{"compound": "aluminum arsenide", "system": "aluminum-vacancy-assisted migration of aluminum-site zinc, path: the lowest for long-range travel, charge -4", "method": "hybrid DFT (HSE06)", "remark": "the pair may not be bound; not checked against measurements", "migration barrier [eV]": 1.75}
{"compound": "amorphous ternary oxide containing gallium and zinc in a mole ratio of 5 to 1", "system": "O atom (bonded to 3 Ga; 2.60 Å from the defect) at an O vacancy (charge +2; the missing O was bonded to 3 Ga and 1 Zn; nearest metals Zn at 2.3 Å, Ga at 2.4 Å, Ga at 2.5 Å, Ga at 2.6 Å and Ga at 3.2 Å)", "method": "DFT (r2SCAN)", "remark": "such values missed their lab check; a learned potential made the glass; includes a lasting rearrangement of the glass", "electric quadrupole coupling constant C_Q of the O-17 nucleus [MHz]": 6.19, "EFG asymmetry parameter η": 0.63}
{"compound": "F on O's site in amorphous In-Ga-Zn oxide (In:Ga:Zn = 1:3:2)", "system": "at an O site originally bonded to Ga at 1.82 Å, Zn at 1.99 Å, Zn at 2.00 Å, Zn at 2.02 Å", "method": "HSE06 (relaxed in HSE06)", "remark": "a learned potential made the glass; not checked against measurements; one site in one model", "Fermi level, counted upwards from the conduction band minimum, at which the ion takes two electrons and parts into a neutral O vacancy and a distant ion (charge +1) [eV]": 0.30}
{"compound": "monoclinic hafnium oxide", "space_group": "P21/c, #14", "system": "fluorine–calcium complex (F_O–Ca_Hf), charge 0, spin 1/2, on the O site with 3 Hf at a mean 2.08 Å, about C1 symmetry, nucleus: O with 1 O at 2.13 Å and 4 Hf at 2.21 to 2.34 Å, 2.13 Å from the atom with the most spin", "method": "DD-PBE0 on HSE06 geometries", "remark": "this charge is never the stable one", "isotropic hyperfine parameter a for ¹⁷O [MHz]": -67.3, "axial component of the ¹⁷O hyperfine tensor, (A∥ − A_iso)/2 [MHz]": -58.4, "¹⁷O nuclear quadrupole coupling e²Qq/h [MHz]": -5.70, "net unpaired spin inside the atomic Voronoi polyhedron [electrons]": 0.356}
{"compound": "oxidative addition Co(CH2CHCH2)(CO)2(g) + CH3CH2I(g) → Co(CH2CHCH2)(C2H5)I(CO)2(g)", "method": "transition-state theory with Eckart tunneling on PBE0-D3(BJ)//ωB97X-D3(BJ)", "remark": "the same calculation in ωB97M-V missed its lab check on rates; may be far slower at low pressure; backside and radical paths weren't searched", "log10 rate constant (cm3 molecule-1 s-1, 100 °C, high-P limit)": -31.6, "log10 rate constant (cm3 molecule-1 s-1, 200 °C, high-P limit)": -28.2, "log10 rate constant (cm3 molecule-1 s-1, 300 °C, high-P limit)": -26.0, "log10 rate constant (cm3 molecule-1 s-1, 400 °C, high-P limit)": -24.3}
{"compound": "trigonal lithium niobate", "system": "germanium-on-lithium substitution (Ge_Li), chemical potentials referenced to the elemental phases", "method": "hybrid DFT (HSE06)", "remark": "not checked against measurements", "energy of defect formation with the Fermi level at the gap centre [eV]": -0.03}
{"compound": "bare wurtzite ZnO(10-10)", "system": "surface Zn atom (bonded to 3 O, and to Cl of the adsorbate; 0.1 Å above the adsorbate-free surface's top heavy atom; one of 3 alike) beside the adsorbed product of the step TiCl3* → TiCl2* + Cl* (earlier: TiCl4 dissociates at its bond to Cl), coverage 0.75 per nm²", "method": "r²SCAN+rVV10", "remark": "the product may have lower forms", "min. Zn-O bond distance [angstrom]": 1.87, "longest Zn–O bond [angstrom]": 2.12, "d(Zn–Cl_ads) [angstrom]": 2.34}
{"compound": "gas-phase dissociation Co(CO)(NO)(PMe3)⁻ → Co(CO)(PMe3) + NO⁻", "method": "ωB97M-V//ωB97X-D3(BJ)", "remark": "not checked against measurements; spin-contaminated", "fragmentation energy at 0 K [eV]": 2.34}
{"compound": "dissociation of adsorbed HCOOH into adsorbed HCOO and H on CH2CHCHCH2-precovered Ru(0001) (2.0 CH2CHCHCH2 per nm²)", "system": "1.02 nm² surface supercell", "method": "rev-vdW-DF2", "remark": "this method missed its lab check on clean surfaces' barriers", "ETS − EIS, with the adsorbed reactant as initial state [eV]": 0.11, "reverse activation barrier from the separately adsorbed products [eV]": 1.11, "change in transition-state energy from the clean surface, with both energies relative to the gas [eV]": -0.20}
{"compound": "layer of Rh adatoms on the Rh(100) surface", "system": "1.16 nm² surface supercell", "method": "rev-vdW-DF2", "remark": "at best metastable in rev-vdW-DF2; lies above a mixture of thinner and denser layers in rev-vdW-DF2", "work function of the adsorbate-covered surface at 15.5 per nm² [eV]": 5.35, "adsorbate Bader charge, averaged over the adlayer, at 15.5 adsorbates/nm² [e]": -0.04}
{"compound": "fluorinated α-Al2O3(1-102), with 8.2 terminal F and 8.2 bridging F per nm²", "system": "surface O atom (bonded to 3 Al; 2.4 Å below the adsorbate-free surface's top heavy atom) beside reacted HfCl4 (split into Cl3Hf (on F) and Cl (on Al)), coverage 0.82 per nm²", "method": "HSE06 ΔSCF on r²SCAN+rVV10 geometries", "remark": "its lab check passed, but had no case like this; the surface is metastable, as it has a lower form; other products may be lower", "O 1s BE (vs. E_vac of the adsorbate-free surface, one-point calibration to experiment) [eV]": 540.01, "ΔEB(O 1s) relative to the substrate line [eV]": -1.20}
{"compound": "a free-standing (011) film of 8 cation layers cut from polar orthorhombic (Pca21) ZrO2", "system": "polar axis c, at -1.5% biaxial strain, bare", "method": "HSE06 on r²SCAN+rVV10 geometries", "remark": "not checked against measurements", "bulk energy difference ΔE (equally strained parent crystal minus unstrained monoclinic P21/c) [meV per cation]": 77.4}
{"compound": "gaseous Mn(CF3)(CO)5", "system": "name: pentacarbonyl(trifluoromethyl)manganese", "method": "ωB97M-V without VV10//ωB97X-D3(BJ)", "remark": "not checked against measurements", "isotropic static electronic polarizability [Å3]": 17.0}
{"compound": "low-density amorphous InGaZnO4 (mass density 5.24 g/cm³) containing an O_i defect", "system": "at a site where it rests at charge 0 as a peroxide ion, with O bonded to Zn at 1.96 Å, Zn at 2.10 Å, In at 2.23 Å, and O bonded to Zn at 2.01 Å, In at 2.32 Å", "method": "HSE06 (relaxed in HSE06)", "remark": "a learned potential made the glass; not checked against measurements, and a related check on crystals missed; one site in one model; a lower form exists", "trap depth Ec − Et (-1/-2) [eV]": 1.53, "trap level Et − Ev (0/-2) [eV]": 1.63, "trap level Et − Ev (-1/-2) [eV]": 1.20}
{"compound": "aluminum nitride", "system": "aluminum-on-nitrogen antisite (Al_N), spin-polarized, total moment 2 μB at charge state +2 and 3 μB at charge state +1", "method": "DD-r²SCAN", "mass-weighted displacement ΔQ between charge states +2 and +1 [amu^½ Å]": 3.81, "largest shift in atomic position between the relaxed +2 and +1 charge states [angstrom]": 0.47}
{"compound": "gaseous PH2(NHMe)", "system": "name: (methylamino)phosphine", "method": "binary-encounter-Bethe (BEB) theory on G0W0 levels//ωB97X-D3(BJ)", "remark": "not checked against measurements", "total electron-impact ionization cross section Q_ion(10 eV) [Å²]": 0.0871, "total electron-impact ionization cross section Q_ion(12 eV) [Å²]": 0.711, "total electron-impact ionization cross section Q_ion(15 eV) [Å²]": 1.78, "total electron-impact ionization cross section Q_ion(20 eV) [Å²]": 4.06, "total electron-impact ionization cross section Q_ion(30 eV) [Å²]": 7.31, "total electron-impact ionization cross section Q_ion(50 eV) [Å²]": 9.76}
{"compound": "reaction HI* → H* + I* on Al-terminated θ-CuAl2(001) precovered with 6.8 I per nm²", "system": "1.46 nm² surface supercell", "method": "RPBE//rev-vdW-DF2", "remark": "the surface itself rearranges; the barrier may be too low, as DFT didn't follow the whole path", "ETS − EIS, with the adsorbed reactant as initial state [eV]": 1.15, "reverse activation barrier from the separately adsorbed products [eV]": 0.74, "transition-state energy relative to the gas-phase reactant [eV]": 1.24}
{"compound": "the reaction Ir(C2H4)2(Cp)* + O* → Ir(cyclo[CCHCHCHCH])(C2H4)2* + OH* on Ir(211) precovered with 7.7 O per nm²", "system": "1.82 nm² cell", "method": "optB88-vdW//rev-vdW-DF2", "remark": "the same calculation in rev-vdW-DF2 missed its lab check on clean surfaces' barriers; the barrier may be too high, as the path starts above the reactants' lowest state; it binds differently on the clean surface; the clean surface's cell may differ in width", "change in transition-state energy from the clean surface, with both energies relative to the gas [eV]": 3.00}
{"compound": "interstitial-C-containing asymmetric Σ27 GB in bcc W, planes (1 -4 1)/(-11 -4 5), misorientation angle 35.4°", "system": "site no. 70 of 77 in order of increasing energy from a machine-learning potential, 0.78 solutes per nm²", "method": "DFT (r2SCAN)", "remark": "not checked against measurements", "energy change on moving the solute from its most stable site in bulk W to this site (negative if bound) [eV]": -0.25}
{"compound": "gaseous In(SH)3", "system": "name: tris(sulfanyl)indium", "method": "binary-encounter-Bethe (BEB) theory on G0W0 levels//ωB97X-D3(BJ)", "remark": "not checked against measurements", "electron-impact ionisation rate coefficient for Maxwellian electrons at kT = 2 eV [m³/s]": 6.3e-16, "electron-impact ionisation rate coefficient for Maxwellian electrons at kT = 3 eV [m³/s]": 4.9e-15, "electron-impact ionisation rate coefficient for Maxwellian electrons at kT = 5 eV [m³/s]": 2.9e-14, "electron-impact ionisation rate coefficient for Maxwellian electrons at kT = 10 eV [m³/s]": 1.3e-13}
{"compound": "otherwise H-covered Ge(001)-2×1", "system": "reaction I* + H* → HI(g) (recombinative desorption) at neighbouring atoms of two dimers in one row (Ge-I and Ge-H), 2.56 nm² cell", "method": "RPBE//r²SCAN+rVV10", "remark": "not checked against measurements", "reaction energy to the separated products [eV]": 1.89}
{"compound": "an N vacancy near the interface of pseudomorphic Al0.5Ga0.5N on GaN(0001)", "system": "1.6 Å into the GaN from interface 1, the Ga face, (0001), of GaN against Al0.5Ga0.5N, at a site bonded to 4 Ga", "method": "HISS", "remark": "one site in one model; the same calculation in HSE06 missed its lab check", "(+3/+1) charge transition level above the VBM of GaN [eV]": 0.88, "(+1/0) charge transition level above the VBM of GaN [eV]": 3.63, "(0/-1) charge transition level above the VBM of GaN [eV]": 3.68}
{"compound": "Ru(CH3C(O)CHC(CH2)O)(acac)2 adsorbed on Al/Ru-terminated RuAl(110)", "system": "acac: acetylacetonate", "method": "rev-vdW-DF2", "Bader net charge Q_ads [e]": -2.23, "Δφ on adsorption at 1.77 nm² per adsorbate [eV]": -1.29, "highest harmonic vibrational frequency of the adsorbate [cm^-1]": 3104}
{"compound": "Co substituting for Ir at the coincidence interface of IrAl(110) with O-terminated α-quartz SiO2(0001)", "system": "substituting for Ir 1.6 Å from the interface plane, one solute atom per 1.27 nm², matched at 10:6 surface cells, rotated by 0°, SiO2 strained by 1.4% and -0.6%", "method": "DFT (r2SCAN)", "remark": "not checked against measurements; an idealized interface, with no sites tried inside the SiO2; the partner has distorted; the host has moments that may be an artifact", "solute segregation energy, referenced to a substitutional site in bulk IrAl (negative values favour segregation) [eV]": 0.21}
{"compound": "Si dangling bond with two Si and one O back bonds near the Si(001)/HfO2 interface", "system": "0.4 Å into the Si from interface 1, the upper (001) face of Si against HfO2, total charge 0, reaction: Si-H → bare Si + H in a nearby bond", "method": "RPBE + transition-state theory with a kT/h prefactor", "remark": "one path at one site in one model; the same calculation in HSE06 missed its lab check", "common logarithm of the forward rate coefficient in s⁻¹, with zero-point correction, at 125 °C": -19.1, "common logarithm of the forward rate coefficient in s⁻¹, with zero-point correction, at 400 °C": -5.8}
{"compound": "tetragonal strontium titanate", "system": "rhodium-on-titanium substitution (Rh_Ti), q = 0, S = 1/2, approximately C1 symmetry", "method": "PBEsol on HSE06 geometries", "remark": "some of the distortion may be the host's own", "integrated spin density summed over all O sites [electrons]": 0.46, "integrated spin density summed over all Rh sites [electrons]": 0.53, "integrated spin density summed over all Sr sites [electrons]": 0.01, "integrated spin density summed over all Ti sites [electrons]": 0.00}
{"compound": "amorphous Ga2O3", "system": "O atom (bonded to 3 Ga; 2.72 Å from the defect) at an O vacancy (charge +2; the missing O was bonded to 2 Ga; nearest metals Ga at 2.5 Å, Ga at 2.9 Å, Ga at 3.2 Å, Ga at 3.4 Å and Ga at 3.6 Å)", "method": "HSE06 on r²SCAN geometries", "remark": "such values missed their lab check; a learned potential made the glass; includes a lasting rearrangement of the glass", "electric quadrupole coupling constant C_Q of the O-17 nucleus [MHz]": 7.18}
{"compound": "O interstitial near the amorphous HfO2/amorphous In2O3 interface", "system": "1.4 Å from interface 1 inside amorphous In2O3, coordinated by 2 In + 1 O in the +2 charge state and by 4 In in the -2 state, Fermi level at the a-In2O3 valence-band maximum, isolated O2 molecule as reference", "method": "DFT (r2SCAN)", "remark": "one site in one model; its depth differs with its charge; not checked against measurements", "E_f (q = +1) [eV]": 0.51}
{"compound": "amorphous ternary oxide containing gallium and zinc in a mole ratio of 1 to 5", "system": "O atom (bonded to 1 Ga and 3 Zn; 3.63 Å from the defect) at interstitial H (charge +1; as a hydroxyl; nearest metals Zn at 2.4 Å, Zn at 2.5 Å, Zn at 2.5 Å, Zn at 2.6 Å and Zn at 2.6 Å)", "method": "DFT (r2SCAN)", "remark": "not checked against measurements; a learned potential made the glass; without the cell's charged background, about 0.2 eV higher per unit of positive charge; with the core hole its sign may differ", "O 1s XPS binding energy shift (initial-state approximation) referenced to the mean of all O sites in the defect-free film [eV]": 0.40, "initial-state contribution to the O 1s binding energy shift, referenced to the same atom with no defect present [eV]": 0.05}
{"compound": "gaseous C6F14", "system": "name: perfluorohexane", "method": "G0W0@ωB97X-D3(BJ)//ωB97X-D3(BJ)", "remark": "not checked against measurements", "ionisation energy of occupied level 18, counted from the highest, degenerate levels grouped [eV]": 23.5, "ionisation energy of occupied level 19, counted from the highest, degenerate levels grouped [eV]": 24.5, "ionisation energy of occupied level 20, counted from the highest, degenerate levels grouped [eV]": 25.8, "ionisation energy of occupied level 21, counted from the highest, degenerate levels grouped [eV]": 26.9, "ionisation energy of occupied level 22, counted from the highest, degenerate levels grouped [eV]": 27.5, "ionisation energy of occupied level 23, counted from the highest, degenerate levels grouped [eV]": 39.2}
{"compound": "amorphous InGaZnO_x (In/Ga/Zn molar ratio 3/1/1)", "system": "In atom (with a share of the trapped electrons; neighbours O at 2.14, 2.15, 2.16 and 2.25 Å; nearest metal Zn at 2.55 Å; 2.93 Å from the defect) at interstitial H (charge -1; as a hydroxyl; nearest metals Ga at 2.5 Å, In at 2.7 Å, Ga at 2.7 Å, In at 2.9 Å and Ga at 3.1 Å)", "method": "DFT (r2SCAN)", "remark": "such values missed their lab check, which had only other elements; a learned potential made the glass; it may ionize in a larger cell; metals trap two of the electrons, and in HSE06 such forms are almost never as stable as charge +1; includes a lasting rearrangement of the glass", "¹¹⁵In quadrupolar coupling constant C_Q [MHz]": -139, "EFG asymmetry parameter η": 0.16}
{"compound": "rutile germanium dioxide", "system": "chromium-on-germanium substitution (Cr_Ge), charge -1, spin 3/2, about D2h symmetry, nucleus: O with 3 Ge at 1.86 to 1.92 Å, 3.46 Å from the atom with the most spin, mean of 4 alike", "method": "hybrid DFT (HSE06)", "isotropic hyperfine parameter a for ¹⁷O [MHz]": -0.99, "axial component of the ¹⁷O hyperfine tensor, (A∥ − A_iso)/2 [MHz]": -0.26, "¹⁷O nuclear quadrupole coupling e²Qq/h [MHz]": 7.95, "EFG asymmetry parameter η": 0.02, "net unpaired spin inside the atomic Voronoi polyhedron [electrons]": 0.002, "spin-up minus spin-down p occupation in the atom's PAW sphere [electrons]": 0.001}